Calculated properties

SiClCH3(ads) → SiCH3(ads) + Cl(ads) on Si-terminated RhSi(011) (MnP type, axes b < a < c) was studied in optB88-vdW//rev-vdW-DF2 (remark: the same calculation in rev-vdW-DF2 missed its lab check), where its forward barrier E_a,fwd, referenced to the adsorbed reactant equals 0.26 eV.
Within RPBE//r²SCAN+rVV10, the reaction BuCN → C5H8N* + H* (by C-H scission; BuCN = pentanenitrile) on bare (0001) face of ruthenium (1.01 nm² cell) (remark: not checked against measurements) is found to have a ΔE_rxn (separated reactants → adsorbed products) of 0.04 eV.
A Ga atom (bonded to 6 O; to 5 O without the defect; 3.92 Å from the defect) at interstitial H (charge -1; as H on metal; nearest metals Ga at 1.7 Å, Zn at 1.7 Å, Ga at 3.0 Å, In at 3.3 Å and Ga at 3.4 Å) in amorphous form of InGaZnO4 was studied in LAK on r²SCAN geometries (remark: such values missed their lab check; a learned potential made the glass; the structure isn't a minimum in HSE06; usually not the lowest form at this charge), where its ⁷¹Ga QCC (C_Q) equals -17.9 MHz.
Within r²SCAN-D4/SMD//B3LYP-D4, hydrolysis of the Zr–N bond by liquid water in the Zr(OH)3-NH2 cluster model of an oxidized zirconium nitride surface (3 further explicit waters, in pure water, hydrolysis) (remark: this method missed its lab check; includes the metal's uptake of water; the metal may hold too few waters) is found to have a Gibbs free energy of the reactant complex relative to the separated reactants at 25 °C of -100.8 kJ/mol, a transition-state Gibbs energy with respect to the separated reactants (Zr–N scission, 25 °C) of -57.3 kJ/mol and a ΔG of the product complex vs. separated reactants (25 °C) of -81.7 kJ/mol.
Within HSE06, Al replacing Si (AlSi) in sinoite (Si2N2O) (charge 0, spin 1/2, about C1 symmetry, nucleus: Si with 1 O at 1.61 Å and 3 N at 1.71 to 1.76 Å, 1.76 Å from the atom with the most spin, mean of 2 alike) (remark: the isotropic part lacks core polarization) is found to have a ²⁹Si principal hyperfine coupling constant (smallest in magnitude) of 25.6 MHz, a ²⁹Si hyperfine parameter A_2 (principal values ordered by magnitude) of 25.9 MHz and a largest-magnitude principal value of the ²⁹Si hyperfine tensor of 26.3 MHz.
GaMe3 adsorbed on bare monoclinic HfO2(-111) (coverage 0.76 per nm², intact) was studied in HSE06-D3//r²SCAN+rVV10 (remark: not checked against measurements), where its E_ads (negative for stable adsorption) equals -1.68 eV.
hcp Pb (space group P63/mmc) (r2SCAN structure) was studied in r²SCAN + Boltzmann transport with a constant mean free path (remark: not checked against measurements), where its transverse ordinary magnetoresistance Δρ/ρ_0 (three-axis mean, B × mean free path = 100 T·nm) equals 1.5 %, its transverse ordinary magnetoresistance Δρ/ρ_0 (three-axis mean, B × mean free path = 1000 T·nm) equals 28 %, its three-axis-averaged longitudinal orbital magnetoresistance at Bλ = 100 T·nm equals 0.81 % and its three-axis-averaged longitudinal orbital magnetoresistance at Bλ = 1000 T·nm equals 13 %.
Within transition-state theory on r²SCAN+rVV10, the reaction O-H* + MoO2Br2 → O-MoO2Br* + HBr at a full inhibitor layer of acetic acid (bound by AcOH + OH* → C2H3O2* + H2O; 5.4 per nm²) on amorphous Al2O3 film surface with an areal OH density of 7.2/nm² (1.11 nm² cell, gas at 10 Pa) (remark: not checked against measurements; one patch of a glass that a learned potential made; the reference layer relaxed to a lower form; the slab has a lower form; with estimated vibrations) is found to have a log10 of the net rate per site in s⁻¹ at 250 °C, for this reaction in the absence of competing ones of -8.3, a log10 of the net rate per site in s⁻¹ at 400 °C, for this reaction in the absence of competing ones of -6.6 and a log10 of the net rate per site in s⁻¹ at 550 °C, for this reaction in the absence of competing ones of -5.5.
zinc interstitial in amorphous Al2O3 (Fermi level at mid-gap) was studied in r²SCAN+rVV10 on r²SCAN geometries (remark: not checked against measurements; a learned potential made the glass), where its energetically favoured charge state equals 2 e.
Intact adsorbed NH3 on bare TiSi2 (001) substrate (C54 phase) (coverage 0.64 per nm²) was studied in r²SCAN on r²SCAN+rVV10 geometries (remark: the thin slab distorts; the surface is metastable, as it has a lower form), where its work function after adsorption equals 3.27 eV.
Within CCSD(T)//PBE0-D3(BJ), the gas-phase reaction [ZnMe(OEt)]2 → 2 ZnMe(OEt) (remark: not checked against measurements) is found to have a heat of dissociation at 298 K of 170.4 kJ/mol.
A C–N defect pair (CO–NO) in HfZrO4 (space group #7) (polar orthorhombic phase, Hf and Zr in alternate (001) planes, charge +1, at a 4-fold site of O, C1 symmetry, local vibrational mode: the only one, mainly a stretch of N-C) was studied in HSE06 at r²SCAN's lattice (remark: its lab check passed, but had no case like this), where its harmonic frequency equals 1443 cm^-1.
Within optB88-vdW//rev-vdW-DF2, the bond scission of adsorbed AlH3 that gives AlH2* and H* on molybdenum (110) (remark: the same calculation in rev-vdW-DF2 missed its lab check) is found to have a forward barrier E_a,fwd, referenced to the adsorbed reactant of 0.36 eV and an E_TS relative to the gas-phase reactant of -2.73 eV.
the gas-phase dissociation Fe(allyl)2 → Fe(allyl) + allyl was studied in B2GP-PLYP-D3(BJ)//ωB97X-D3(BJ) (remark: not checked against measurements; a ground state's spin is unsure), where its bond dissociation energy (BDE) at 0 K equals 3.45 eV.
Within HSE06 on r²SCAN geometries, an O atom (bonded to 2 Ga and 1 Zn; 3.26 Å from the defect) at an O vacancy (charge 0; the missing O was bonded to 3 Ga; nearest metals Ga at 1.5 Å, Ga at 1.7 Å, Ga at 2.7 Å, Zn at 3.1 Å and Zn at 3.2 Å) in amorphous ternary oxide containing gallium and zinc in a mole ratio of 1 to 1 (remark: such values missed their lab check; a learned potential made the glass) is found to have a ¹⁷O quadrupolar coupling constant C_Q of 5.47 MHz.
Within r²SCAN-D4//ωB97X-D3(BJ), the gas-phase dissociative electron attachment e⁻ + HMe-amd → Me-amd + H⁻ (parent molecule: N,N'-dimethylacetamidine) (remark: not checked against measurements) is found to have an E_th (thermochemical, 0 K) of 3.12 eV.
*CNH2 → *CNH + *H on the Al/Co-terminated CoAl(110) facet was studied in harmonic transition-state theory on optB88-vdW//rev-vdW-DF2 (remark: the same calculation in rev-vdW-DF2 missed its lab check on barriers), where its log10 k_f(200 °C) in s⁻¹ equals -0.8, its log10 k_f(300 °C) in s⁻¹ equals 1.7, its log10 k_f(400 °C) in s⁻¹ equals 3.4 and its log₁₀(k_−1/s⁻¹), reverse step, per site with θ = 1 for each reacting adsorbate, T = 300 °C equals 0.2.
the gas-phase ion-pair formation e⁻ + iPrOH → (CH3)2COH⁺ + H⁻ + e⁻ (parent molecule: isopropanol) was studied in CCSD(T)//ωB97X-D3(BJ) (remark: not checked against measurements), where its E_th (thermochemical, 0 K) equals 9.44 eV.
a sliding α-In2Se3 vdW bilayer (inner cation planes fourfold coordinated, initial stacking AcBbA BcCaB, final stacking AcBbA CaAbC) (at +1% biaxial strain, sites lettered from the bottom, anions in capitals) was studied in LDA (remark: not checked against measurements; a layer's own planes slip at some shifts, so it may keep its form only by symmetry; a change to the β form may be easier than sliding), where its barrier to relative in-plane translation of the layers equals 23.44 meV per unit cell and its area-normalized sliding barrier equals 1.673 meV/Å².
Hf replacing C at the coherent twin interface with (111) twin plane in C (space group #227) (charge 0) was studied in PBEsol on r²SCAN geometries (remark: not checked against measurements), where its E_seg at the site nearest the fault plane, negative for binding equals -0.270 eV and its ΔE_seg (most favorable site near the fault, negative = segregation favored) equals -0.637 eV.
A Zn atom (bonded to 4 O; 2.84 Å from the defect) at an O vacancy (charge +2; the missing O was bonded to 1 In and 4 Zn; nearest metals Zn at 2.0 Å, Zn at 2.0 Å, In at 2.3 Å, Zn at 2.8 Å and Zn at 2.9 Å) in amorphous ternary oxide containing indium and zinc in a mole ratio of 1 to 3 was studied in r2SCAN (remark: not checked against measurements; a learned potential made the glass; without the cell's charged background, about 0.2 eV higher per unit of positive charge; with the core hole its sign may differ), where its initial-state Zn 1s core-level binding energy shift relative to the Zn average in the defect-free film equals 0.17 eV and its Zn 1s binding energy shift in the initial-state approximation, relative to the same atom without the defect equals 0.08 eV.
A Ta atom (bonded to 6 N at 2.17 to 2.27 Å and 1 Ta at 2.71 Å; 2.3 Å into the electrode from the electrode's outer plane) in a stack of amorphous Al2O3 between TaN(001) electrodes with 4.8 more O per nm² was studied in r²SCAN ΔSCF (remark: atoms' shifts narrowly missed their lab check; one small model of the interface; the stack has a lower, rebuilt form), where its Ta 4f binding-energy shift from gaseous TaF5 (Fermi-level reference for the solid, vacuum-level reference for the gas) equals -12.09 eV and its Ta 4f chemical shift from the mean binding energy in the electrode interior equals -0.35 eV.
Within ωB97M-V//ωB97X-D3(BJ), the gas-phase dissociative electron attachment e⁻ + MoOCl(OEt) → MoO(OEt)⁻ + Cl (remark: not checked against measurements) is found to have an E_th (thermochemical, 0 K) of 3.32 eV.
TaSi2(10-11) (space group #181) (outer planes as cut: Si/Si/Si/Si at depths of 0.0/0.6/0.7/1.3 Å) was studied in optB88-vdW//rev-vdW-DF2 (remark: not checked against measurements), where its γ_surf (at mid-range chemical potentials) equals 2.06 J/m^2.